Computed values

## SiGe (P-6m2), As substituting for Ge (site 1 of 3), 1 in 24
N12 results
remark: doubtful: the moment doesn't fit the electron count, so bands are partly filled on this k-mesh
calculated E_gap (HOMO-LUMO): 0.000 eV

## rhombohedral ordered Hg0.5Zn0.5S (R3m), (11-20)-oriented surface, 5.9 Å thick
GGA-PBEsol results
specific surface energy: 0.34 J/m^2

## rhombohedral RbK4CuSb2 (R-3m)
LDA results
remark: doubtful: it includes the strain energy of another functional's geometry
ΔE_f: -0.41 eV per atom

## K4CdBi2 (R-3m), neutral Bi vacancy, 28-atom cell
MS-B86bl results
remark: doubtful: the moment doesn't fit the electron count, so bands are partly filled on this k-mesh
calculated largest spacing between adjacent energy levels near the Fermi level: 0.838 eV
calculated E_gap (HOMO-LUMO): 0.000 eV

## tetragonal Ag2MnI4 (P-42m)
optPBE-vdW results
highest spin moment of any atom: 4.232 Bohr magnetons

## monoclinic Ti2Nb4Mo8AlAg (C2/m)
HSE06 results
mixing energy relative to TiNb2Mo4Al and TiNb2Mo4Ag in the R-3m structure: -3.638 meV atom⁻¹

## trigonal La2Pd6Sn (P-3m1), (10-10)-oriented surface, 9.9 Å thick
r2SCAN+SOC results
electron work function: 3.31 eV

## Cu2O3 (Fdd2), (110) surface, 14.9 Å film
mBEEF results
conduction band minimum below the vacuum level: 7.37 eV

## monoclinic Y5Fe2 (C2/c), (001)-oriented surface, 10.3 Å thick
vdW-DF2 results
remark: doubtful: it includes the strain energy of another functional's geometry
specific surface energy: 1.09 J/m^2

## Mg2ScZn9 (C2/m), neutral B interstitial, 36-atom cell
LDA results
average DOS within approximately ±0.4 eV of the Fermi level: 0.343 states/eV per atom

## rhombohedral ordered Zr0.75Ti0.25Te2 (R-3m), atomically thin sheet, 2-layer-thick film
rVV10 results
remark: doubtful
average DOS within approximately ±0.2 eV of the Fermi level: 0.290 states/eV per atom

## rhombohedral La4AgZn2Al (R-3m), (10-10)-oriented surface, 6.1 Å thick
PET-MAD-S 1.6 (machine-learned potential) results
specific surface energy: 0.92 J/m^2

## Ca2Rh (I4/mcm)
r2SCAN+SOC results
remark: doubtful: it includes the strain energy of another functional's geometry
ΔE_f: -0.33 eV per atom

## WTiMo2S8 (P3m1)
GGA-PBEsol results
average DOS within approximately ±0.4 eV of the Fermi level: 0.138 states/eV per atom

## monoclinic HgGa2Se2 (C2/m), (010)-oriented surface, 5.6 Å thick
GGA-PBEsol results
calculated lowest direct bandgap: 0.737 eV

## rhombohedral KUF6 (R-3)
HSE06 results
magnetic moment: 0.12 μ_B/atom

## LiRaAgAs2 (F222)
HSE06 results
calculated band-gap energy: 0.00 eV

## YAsSe (Pnma), (010) surface, 9.6 Å film
r²SCAN results
specific surface energy: 1.27 J/m^2

## SmTlS2 (R-3m), (11-20) surface, 4.1 Å film
GGA-PBEsol results
magnetic moment: 1.25 μ_B/atom

## orthorhombic CaRu2Ga3 (Cmcm)
GGA-PBEsol results
average DOS within approximately ±0.4 eV of the Fermi level: 0.580 states/eV per atom

## orthorhombic Ta7Mo (Cmmm)
GGA-PBEsol results
volume per atom: 17.4 A^3/atom

## rhombohedral Mn21Au2C6 (R3m), distant pair
AM05 results
average DOS within approximately ±0.4 eV of the Fermi level: 1.178 states/eV per atom
DOS spin polarization near E_F: 0.78 %
net spin magnetic moment per cell: 1.019 Bohr magnetons
highest spin moment of any atom: 0.840 Bohr magnetons

## chalcopyrite magnesium germanium phosphide, substitutional Pt on the Mg site (Pt_Mg), site fraction 1/8
HSE06 results
remark: doubtful
calculated largest spacing between adjacent energy levels near the Fermi level: 0.798 eV
experiment: undoped MgGeP2 (sphalerite, F-43m): band gap 2.0 eV

## TiRu3Al2, (010)-oriented film, slab thickness ca. 13 Å, Miller indices {110} in the underlying cubic lattice, Ga substitution at the outermost Al positions
HSE03 results
electron work function: 4.68 eV

## Zr4O (R-3), Cl substituting for O (site 1 of 2), 1 in 6
GGA-PBEsol results
average DOS within approximately ±0.4 eV of the Fermi level: 0.728 states/eV per atom

## orthorhombic Ti2Ni3Si4 (Cmce), (110)-oriented surface, 4.7 Å thick
BEEF-vdW results
electron work function: 4.88 eV

## tetragonal TiW2 (I4/mmm), (001)-oriented surface, 19.0 Å thick
WC results
electron work function: 4.14 eV

## cubic PtBiAs (P2_13)
MN15-L results
refractive index at a wavelength of 193 nm: 1.292
extinction coefficient at 193 nm: 2.235

## hexagonal ordered Zr0.5Ti0.5Pd3 (P6_3/mmc)
HSE06 results
ΔE_f: -0.88 eV per atom

## monoclinic Pb3CdSnTe5 (Cm), (010)-oriented surface, 9.0 Å thick
vdW-DF2 results
calculated lowest direct bandgap: 1.017 eV

## tetragonal ordered RbCl0.8I0.2 (I4/mmm), (110)-oriented surface, 10.1 Å thick
WC results
conduction band minimum below the vacuum level: 0.77 eV

## SrMgAg, (100)-oriented film, roughly 9 angstroms thick, using the ordered phase's crystallographic axes, outermost silver atoms replaced by mercury
LDA (VWN) results
calculated band-gap energy: 0.00 eV